Calculated properties

single Ru adatom on the Cu(100) surface whose outermost layer is one-quarter Mn
functional: GGA-PBEsol
remark: functionals disagree on its spin; the added element's arrangement is assumed
shortest distance to an Mn atom at the most stable adsorption site: 2.15 Å
vertical distance above the outermost atom of the clean surface, at the minimum-energy site: 1.37 Å
Bader partial charge at the energetically preferred site: -0.25 e
adatom local spin magnetic moment, magnitude, by Hirshfeld analysis at the energetically most favorable site: 0.12 Bohr magnetons

Σ3 [1-10](111) symmetric tilt grain boundary in IrAl of CsCl type, doped with O on an interstitial site, energetically preferred interstitial position, 0.62 nm² of boundary area per solute atom
functional: r²SCAN
remark: not checked against measurements
energy of the segregated solute minus that of the solute at an interstitial site in bulk IrAl: -2.54 eV

Ru(0001) covered by one pseudomorphic Rh monolayer
functional: GGA-PBEsol
remark: the added element's arrangement is assumed
work function Φ: 5.18 eV

amorphous In-Ga-Zn oxide (In:Ga:Zn = 1:2:1), O atom (bonded to 3 Ga at 1.86 to 1.89 Å), defect-free, quenched sample 4
functional: HSE06 on r2SCAN geometries
remark: such values missed their lab check; a learned potential made the glass
electric quadrupole coupling constant C_Q of the O-17 nucleus: 6.22 MHz

gaseous SiHI2⁻, singlet, anion of: diiodosilyl radical
functional: ωB97X-D3(BJ)
ω_1 (harmonic, 6 modes in ascending order): 70 1/cm
ω_2 (harmonic, 6 modes in ascending order): 287 1/cm
ω_3 (harmonic, 6 modes in ascending order): 296 1/cm
ω_4 (harmonic, 6 modes in ascending order): 683 1/cm
ω_5 (harmonic, 6 modes in ascending order): 718 1/cm
ω_6 (harmonic, 6 modes in ascending order): 2031 1/cm

wurtzite ZnO in P63mc, F on O's site next to N on O's site, charge +1, spin 1/2, about Cs symmetry, nucleus: N with 4 Zn at 1.91 to 2.04 Å, part of the defect and with the most spin
functional: HSE
isotropic hyperfine parameter A_iso of ¹⁴N: 19.5 MHz
dipolar hyperfine coupling T of ¹⁴N (A∥ = A_iso + 2T): 31.6 MHz
¹⁴N quadrupole coupling constant e²qQ/h: 5.48 MHz
asymmetry of the EFG tensor: 0.04
net spin within the atom's Voronoi cell: 0.685 electrons
local s-channel spin population (PAW-sphere projection): 0.016 electrons

amorphous HfO2 with 6.7 OH per nm², reaction toluidine → toluidine* (which only swaps a proton with the surface; toluidine = p-toluidine), 1.19 nm² cell
functional: r2SCAN+rVV10
remark: not checked against measurements; one patch of a glass that a learned potential made; other bonds change too; the step only swaps a proton, and leaves the molecule whole
energy of the adsorbed products relative to the separated reactants: -1.54 eV

amorphous indium-gallium oxide (1:1 In:Ga), O atom (bonded to 2 Ga; 3.32 Å from the defect) at an O vacancy holding one H (charge -1; as H on metal; the missing O was bonded to 3 In; nearest metals In at 1.6 Å, In at 2.1 Å, Ga at 3.1 Å, In at 3.5 Å and In at 3.6 Å)
functional: LAK on r2SCAN geometries
remark: such values missed their lab check; a learned potential made the glass; it may ionize in a larger cell; metals trap two of the electrons, and in HSE06 such forms are almost never as stable as charge +1
electric quadrupole coupling constant C_Q of the O-17 nucleus: 4.84 MHz

amorphous Ga2O3, O atom (bonded to 3 Ga at 1.86 to 1.99 Å), defect-free, quenched sample 4
functional: HSE06 on r2SCAN geometries
remark: such values missed their lab check; a learned potential made the glass
electric quadrupole coupling constant C_Q of the O-17 nucleus: 5.61 MHz

amorphous Ta2O5 with 4.7 OH per nm², reaction Ru(dmbd)(CO)3 → Ru(dmbd)(CO)2* + CO (Ru(dmbd)(CO)3 = tricarbonyl(2,3-dimethylbutadiene)ruthenium), 1.27 nm² cell
functional: r2SCAN+rVV10
remark: one patch of a glass that a learned potential made; other bonds change too; the slab has a lower form
Ru–O separation at the saddle point for the bond that forms: 2.70 Å
d_TS(Ru–C) of the bond cleaved in the reaction: 2.89 Å
lower bound for the imaginary normal-mode frequency of the first-order saddle point: 92 1/cm

adlayer of SiH3 on the Si termination of NiSi2(111), slab area 1.15 × 10⁻¹⁴ cm² per cell
functional: rev-vdW-DF2
remark: not checked against measurements
average formation energy per adsorbed species at 7.8 per square nanometre, relative to SiH4 and H2 in the gas phase: -0.31 eV
average formation energy per adsorbed species at 8.7 per square nanometre, relative to SiH4 and H2 in the gas phase: -0.05 eV
average formation energy per adsorbed species at 9.5 per square nanometre, relative to SiH4 and H2 in the gas phase: 0.17 eV

otherwise H-covered Si(110), band of the bend of SiH bonded to three Si (2 modes per cell) at the reacting site before the step SiH2Cl* → SiH* + HCl(g) (at two bonded surface atoms (Ge-SiH2Cl and Ge-H)), 1.3 nm² cell
functional: r2SCAN+rVV10
harmonic wave number of the lowest-energy mode in the band: 619 1/cm
position of the band's highest-lying mode in the harmonic approximation: 639 1/cm

Au3Cd5 in I4/mcm, No. 140, relaxed using the r2SCAN functional
functional: r2SCAN with spin–orbit coupling
average Fermi velocity: 12.1 ×10⁵ m/s

sulfur–rhodium neutral-atom pair in isolation, ΔE = E_pair − ΣE_atom, lowest electronic state identified
functional: scalar-relativistic ωB97M-V
remark: not checked against measurements
interatomic potential energy U(r) at r = 0.25 Å: 7774.5 eV
interatomic potential energy U(r) at r = 0.3 Å: 5142.6 eV
interatomic potential energy U(r) at r = 0.35 Å: 3579.4 eV
interatomic potential energy U(r) at r = 0.4 Å: 2506.9 eV
interatomic potential energy U(r) at r = 0.45 Å: 1790.1 eV
interatomic potential energy U(r) at r = 0.5 Å: 1312.9 eV

the gas-phase reaction NbH(NMe2)4 → Nb(NMe2)3 + HNMe2
functional: ωB97M(2)//PBE0-D3(BJ)
remark: not checked against measurements
reaction enthalpy at 298 K: 175.6 kJ mol⁻¹

hexagonal wurtzite Al0.75Sc0.25N with a cation-site Hf fraction of 4.17% and an anion-site C fraction of 4.17%, 0 GPa, Al34Sc12Hf2C2N46 quasirandom supercell, single configuration, one polar domain
functional: r²SCAN
remark: not checked against measurements
piezoelectric coefficient e33: 2.43 C/m²
piezoelectric coefficient e31: -0.73 C/m²
piezoelectric coefficient e15: -0.22 C/m²
e31,f: -2.09 C/m²

V_O defect in a stack of a-Al2O3 sandwiched between TaN(001) electrodes, with added O at an areal density of 4.8 nm⁻², distance to the outermost electrode plane 5.7 Å, interface 2, in am-Al2O3, coordination 3 Al, sheet density 8.0×10¹³ cm⁻²
functional: LAK
remark: one site in one model
defect charge state with E_F aligned to the electrode Fermi level: 0.00 e

SiCl3F adsorbed on Ru/Si-terminated CsCl-type RuSi(110)
functional: detailed balance with unit sticking on optB88-vdW//rev-vdW-DF2
remark: the same calculation in rev-vdW-DF2 missed its lab check on binding energies
log10(k_des/s⁻¹) at 200 °C: 11.4
log10(k_des/s⁻¹) at 300 °C: 12.1
log10(k_des/s⁻¹) at 400 °C: 12.6

atomic oxygen adsorbed on rhodium (111) with chlorine preadsorbed at 4.0 atoms/nm², slab area 1.01 × 10⁻¹⁴ cm² per cell
functional: rev-vdW-DF2
q_ads (Bader): -0.73 e
change in surface work function after adsorption: 0.25 eV
highest adsorbate normal-mode frequency (harmonic approximation): 499 1/cm

W interstitial embedded within the layer of free-standing single-layer Janus 2H-WSSe
functional: HSE
remark: a further charge may be stable
maximum stable charge state: 1 e
most negative stable charge state: 0.00 e

regular network Ga-O bond near the interface of a-InGa3Zn2O8 with an a-HfO2 overlayer, 2.2 Å into the amorphous InGa3Zn2O8 from interface 1, total charge 0, reaction: Ga-O + NH3 → Ga-NH2 + H-O
functional: HSE
remark: one path at one site in one model; an end point may not be fully relaxed; the end is hardly a minimum; the products have a lower arrangement; not checked against measurements
reaction energy: 1.09 eV

wurtzite-structure Al0.75Sc0.25N with 16.7% of its cation sites occupied by Ga, (0001) layer biaxially strained by -2%, one Al28Sc12Ga8N48 quasirandom cell, no configurational averaging
functional: GGA-PBEsol
remark: the same calculation in r2SCAN+rVV10 missed its lab check
ion-clamped dielectric constant perpendicular to c: 5.37
electronic contribution-only relative permittivity ε_∞,33, 3 ∥ c: 5.62

clean copper (111) versus OH-terminated amorphous SiO2 (4.1 OH/nm²), initial uptake of trichloro(cyclopentadienyl)hafnium after the inhibitor aniline (100 Pa; a full layer wherever it stays), p_precursor = 10 Pa
functional: transition-state theory on rev-vdW-DF2//r2SCAN+rVV10 (no better than guessing on published processes)
remark: this method missed its lab check on sticking probabilities; first steps on ideal surfaces, not a film's selectivity; one patch of a glass that a learned potential made; the limits are for a further step that takes 1 s or no time; the slab has a lower form; this approach missed its lab check on selectivity; uptake on Cu(111) is rough; uptake on SiO2 may be too low
lower limit of log10 r_uptake(Cu(111)) − log10 r_uptake(SiO2) at 150 °C: -7.4
lower limit of log10 r_uptake(Cu(111)) − log10 r_uptake(SiO2) at 250 °C: -8.1
lower limit of log10 r_uptake(Cu(111)) − log10 r_uptake(SiO2) at 350 °C: -8.6
upper limit of log10 of the uptake rate on Cu(111) over that on SiO2 at 150 °C: 2.1
upper limit of log10 of the uptake rate on Cu(111) over that on SiO2 at 250 °C: 2.4
upper limit of log10 of the uptake rate on Cu(111) over that on SiO2 at 350 °C: 2.3

CH3NCH* fragmentation step giving CH3N* + CH* on a NiAl(110) slab with an Al/Ni mixed termination
functional: optB88-vdW//rev-vdW-DF2
remark: the same calculation in rev-vdW-DF2 missed its lab check
forward activation barrier from the adsorbed reactant: 1.00 eV